crystal, symmetry, case, functional, remark, result
"H atom transfer from adsorbed CH₃CCHCCH to the Al-terminated NiAl(100) surface, leaving CH₂CCHCCH*", -, -, r²SCAN+rVV10//rev-vdW-DF2, the same calculation in rev-vdW-DF2 missed its lab check, activation barrier relative to the adsorbed reactant 0.88 eV
amorphous In-Ga oxide (In:Ga = 2:1), -, "O atom (bonded to 4 In; 2.29 Å from the defect) at an O vacancy (charge +2; the missing O was bonded to 2 In and 1 Ga; nearest metals Ga at 2.0 Å, In at 2.0 Å, In at 2.5 Å, In at 3.4 Å and In at 3.4 Å)", r2SCAN, "not checked against measurements; a learned potential made the glass; without the cell's charged background, about 0.2 eV higher per unit of positive charge; with the core hole its sign may differ", "O 1s binding energy shift in the initial-state approximation, relative to the O mean in the pristine film 0.60 eV; initial-state oxygen 1s core-electron binding energy minus that of the same atom without the defect 0.66 eV"
gaseous BCl2(OSiMe3), -, name: dichloro(trimethylsiloxy)borane, binary-encounter-Bethe (BEB) theory on G0W0 levels//ωB97X-D3(BJ), not checked against measurements, total ionisation cross section σ_ion for 12 eV electrons 0.217 Å²; total ionisation cross section σ_ion for 15 eV electrons 2.27 Å²; total ionisation cross section σ_ion for 20 eV electrons 7.56 Å²; total ionisation cross section σ_ion for 30 eV electrons 15.0 Å²; total ionisation cross section σ_ion for 50 eV electrons 21.1 Å²; total ionisation cross section σ_ion for 70 eV electrons 22.2 Å²
2H-MoS2, P63/mmc, "Cl on S's site next to Re on Mo's site, 2H polytype, at the measured lattice, charge 0, atom: Cl with 2 Mo at 2.49 Å, 4 S at 2.97 to 3.21 Å and 1 Re at 3.12 Å, part of the defect", r2SCAN, -, ground-state q_Bader(Cl) -0.52 e
β-Si₃N₄(0001) surface with 6.0 NH₂/nm² and 6.0 NH/nm², -, "reaction N-W(NtBu)2(NMe2)* + NH3 + NH3 → N-W(NtBu)2(NH2)* + HNMe2 + NH3 (co-reactant's ligand exchange; following N-H* + W(NtBu)2(NMe2)2 → N-W(NtBu)2(NMe2)* + HNMe2; the grafted W is bonded to one NH of the surface), simulation box cross-sectional area: 1.50 nm2", RPBE//r²SCAN+rVV10, not checked against measurements, "binding energy of both co-adsorbed molecules before reaction, negative if bound -0.05 eV; energy of reaction ΔEr (reactants and products both separated) -0.02 eV; energy of reaction ΔEr at the most favourable site studied (reactants and products both separated) -0.13 eV; reaction energy from isolated reactants to adsorbed products (before desorption) 1.68 eV; E_des (both gaseous products) -1.70 eV"
gas-phase protolysis Si(CH3)(N(CH3)2)(NH2)2 + NH3 → Si(N(CH3)2)(NH2)3 + CH4, -, -, r²SCAN-D4//ωB97X-D3(BJ), the same calculation in ωB97M-V missed its lab check on activation energies, enthalpy barrier at 298 K with respect to the free reactants on the singlet potential energy surface 167.1 kJ/mol
InGaZnO₄ in non-crystalline form, -, "reaction In-O + H2 → In-H + H-O of one molecule with one In-O bond, one reaction site selected for a low transition state, bond length 2.2 Å, 5 O on the attacked In, 2 Zn and 2 In on the leaving O, angles to that bond at O of 103°, 104° and 105°", r²SCAN on r²SCAN+rVV10 geometries, "barely checked against measurements; a learned potential made the glass; other bonds change too; probably about 0.2 eV too low, to judge by coupled cluster on molecules; the search is unsure in glasses with a metal; reducing the cations instead may be far more favourable; includes a lasting rearrangement of the glass", ETS (vs. free gas + empty glass) 1.10 eV
clean Ru(0001) surface, -, "gain peak (mostly the rock of CH3 bonded to C) in the infrared difference spectrum (after less before, reacting groups only, field normal to the surface, 20 cm-1 line width) of the step AlMe2(OiPr) → AlMe(OiPr)* + Me*, computational cell 1.0 nm² in area", r²SCAN+rVV10, not checked against measurements; the product may have lower forms, "IR intensity gain per cell, expressed as a single line of equal peak height 9.7 km/mol"
wurtzite GaN, P63mc, "Sc on Ga's site next to Zn on Ga's site, charge -1, atom: Sc with 4 N at 2.03 to 2.07 Å, part of the defect", r²SCAN ΔSCF, "such values missed their lab check, which had only other elements", Sc 2p core-level binding energy shift relative to substitutional Sc on the Ga site in charge state 0 -0.55 eV; initial-state contribution to the Sc 2p core-level shift relative to substitutional Sc on the Ga site in charge state 0 -0.53 eV; core-hole screening contribution to the Sc 2p binding-energy shift with respect to substitutional Sc_Ga with charge 0 -0.02 eV
(101)-oriented α-cristobalite SiO₂ with a single-silanol surface concentration of 4.9 × 10¹⁴ cm⁻², -, "Cl atom (bonded to W; accepting an H bond from O; one of 2 alike) of intact adsorbed WCl5, coverage 0.61 × 10¹⁴ cm⁻²", r²SCAN+rVV10, -, "length of the Cl–W bond 2.35 angstrom; H-bond distance as acceptor, measured to the H on the donor O 2.45 angstrom; vertical distance above the highest heavy atom of the adsorbate-free surface 2.3 angstrom"
ruthenium monosilicide, Pm3̄m, "freestanding 3.06 nm (100) film, 21 atomic layers, Si-terminated on both sides, T = 300 K, transport along [011]", r2SCAN, not checked against measurements, conductance per unit width in the ballistic limit (Fermi energy shifted by -0.2 eV) 20.5 G₀/nm; conductance per unit width in the ballistic limit (Fermi energy shifted by -0.1 eV) 19.6 G₀/nm; conductance per unit width in the ballistic limit (Fermi energy shifted by +0.1 eV) 17.3 G₀/nm; conductance per unit width in the ballistic limit (Fermi energy shifted by +0.2 eV) 16.7 G₀/nm
"shorted FeCAP made of (001)-oriented Pca21 ZrO₂ and (111)-oriented, titanium-terminated TiN electrodes", -, "8 cation planes thick, rock-salt TiN strained to fit the film, abrupt single-domain model, polarization counted from cubic fluorite, with 1/2 N added for each outermost cation at its top interface, polarized toward the top interface", PBEsol with a finer k-mesh on r²SCAN+rVV10 geometries, not checked against measurements; includes any change in the interface's reconstruction, "uncorrected E_form relative to the stoichiometric interface, with the nitrogen chemical potential set by N₂ at 0 K -3.84 eV per N added"